{"compound": "zinc-blende MgSe", "system": "-1.5% biaxial strain in the (110) plane", "method": "r2SCAN meta-GGA", "volume [Å³/atom]": 25.8}
{"compound": "Ti2PtLiIn2 intermetallic", "space_group": "P-6m2", "method": "HSE06 hybrid DFT", "elastic constant C33 [GPa]": 199.9, "elastic constant C44 [GPa]": 25.79, "Poisson's ratio (Hill average)": 0.355, "longitudinal speed of sound in a polycrystal [km/s]": 4.435, "transverse speed of sound in a polycrystal [km/s]": 2.100, "elastic Debye temperature [K]": 272.1}
{"compound": "Mg4ZnSe2Te3", "space_group": "R3m", "method": "DFT (PBEsol)", "elastic constant C13 [GPa]": 28.68, "elastic constant C33 [GPa]": 73.91, "elastic constant C44 [GPa]": 10.57, "Poisson's ratio (Hill average)": 0.354, "longitudinal speed of sound in a polycrystal [km/s]": 3.857, "transverse speed of sound in a polycrystal [km/s]": 1.835}
{"compound": "IrAl3 intermetallic", "space_group": "P-3m1", "method": "r2SCAN meta-GGA", "volume [Å³/atom]": 15.1}
{"compound": "Ti2TaIn", "space_group": "P4/mmm", "method": "r2SCAN meta-GGA", "resistivity times mean free path, ρλ (mean over directions) [10⁻¹⁶ Ω m²]": 11.07, "resistivity times mean free path, ρλ (in the basal plane) [10⁻¹⁶ Ω m²]": 9.214, "resistivity times mean free path, ρλ (along c) [10⁻¹⁶ Ω m²]": 18.52, "Poisson's ratio (Hill average)": 0.303, "longitudinal speed of sound in a polycrystal [km/s]": 4.760, "transverse speed of sound in a polycrystal [km/s]": 2.530}
{"compound": "ordered In0.5Al0.5P0.5As0.5", "space_group": "Pmm2", "method": "AFQMC", "cohesive energy [eV/atom]": 3.647}
{"compound": "ordered WS0.5TeSe0.5", "space_group": "Cm", "method": "rVV10", "remark": "doubtful: it relaxed to a cell whose proportions differ from the given one's by over 8%", "calculated band gap [eV]": 0.45}
{"compound": "ordered Sn0.25Si0.75", "space_group": "Cmcm", "method": "HSE06 hybrid DFT", "density of states within about 0.2 eV of the Fermi level [states/eV per atom]": 0.119}
{"compound": "lead niobium gallium antimonide (PbNb2GaSb2)", "space_group": "P-4m2", "method": "HSE06 hybrid DFT", "bulk modulus [GPa]": 124}
{"compound": "MgCd2ZnO4", "space_group": "Pm", "method": "DFT (PBEsol)", "bulk modulus [GPa]": 117}
{"compound": "HfTiB4", "space_group": "P6/mmm", "method": "DFT (PBEsol)", "bulk modulus [GPa]": 264}
{"compound": "BaSr2Mg", "space_group": "P4mm", "method": "PET-OMAD-S (machine-learned potential)", "elastic constant C44 [GPa]": 12.38, "Poisson's ratio (Hill average)": 0.232, "longitudinal speed of sound in a polycrystal [km/s]": 2.746, "transverse speed of sound in a polycrystal [km/s]": 1.623, "elastic Debye temperature [K]": 149.8}
{"compound": "ordered Hf0.5Ti0.5Pd3Zn2", "space_group": "I4/mmm", "method": "DFT (PBEsol)", "density of states within about 0.4 eV of the Fermi level [states/eV per atom]": 0.493, "shear modulus (Hill average) [GPa]": 51.17, "Young's modulus (Hill average) [GPa]": 139.3, "highest zone-centre vibration of the computed cell [cm⁻¹]": 251.5, "Poisson's ratio (Hill average)": 0.361, "longitudinal speed of sound in a polycrystal [km/s]": 4.675}
{"compound": "SrRuIrGa2", "space_group": "I-4m2", "method": "SOGGA", "density of states within about 0.2 eV of the Fermi level [states/eV per atom]": 0.638}
{"compound": "RhCu2Al3 intermetallic", "space_group": "Cmmm", "method": "r2SCAN meta-GGA", "energy of formation [eV/atom]": -0.56}
{"compound": "Ba3Sc4O9", "space_group": "R-3", "system": "+4.5% biaxial strain in the (11-20) plane", "method": "r²SCAN+rVV10", "volume [Å³/atom]": 15.2}
{"compound": "Ba3Ca", "space_group": "Pmm2", "method": "DFT (PBEsol)", "density of states within about 0.2 eV of the Fermi level [states/eV per atom]": 1.517, "Drude plasma energy (mean over directions) [eV]": 1.928, "resistivity times mean free path, ρλ (mean over directions) [10⁻¹⁶ Ω m²]": 34.92}
{"compound": "half-Heusler TiPtGe", "space_group": "F-43m", "method": "DFT (PBEsol)", "bulk modulus [GPa]": 168}
{"compound": "ScAlSb2S6", "space_group": "R3m", "method": "PET-OMAD-S+D3(BJ) (machine-learned potential)", "energy of formation [eV/atom]": -0.96}
{"compound": "MgCd2Zn2Se5", "space_group": "Imm2", "method": "WC", "mean electron mass [m_e]": 0.10}
{"compound": "Ca2SbN3", "space_group": "C2/c", "method": "PET-OMat-S+D3(BJ) (machine-learned potential)", "volume [Å³/atom]": 15.9}
{"compound": "Pt3Cd intermetallic", "space_group": "P-6m2", "method": "PET-OMat-S (machine-learned potential)", "bulk modulus [GPa]": 185}
{"compound": "Al5Sb3Se3", "space_group": "Pmm2", "method": "HLE16", "mean electronic relative permittivity": 6.823, "long-wavelength refractive index (mean over directions)": 2.612}
{"compound": "Al4AsSb3", "space_group": "Amm2", "system": "at 2 GPa", "method": "revTPSS", "volume [Å³/atom]": 26.9}